DFT results

Q: What does r2SCAN give for a neutral Cl vacancy in K5F4Cl (R-3m) (40-atom cell)?
A: The average outward relaxation of the first-neighbor shell around the defect is -0.026 Å and the maximum change in position of a host atom is 0.026 Å.

Q: What does r2SCAN give for a neutral Rh-on-Pd antisite (site 2 of 3) in Ca4RhPd3 (P4/mmm) (32-atom cell)?
A: The average outward relaxation of the first-neighbor shell around the defect is -0.030 Å and the maximum change in position of a host atom is 0.030 Å.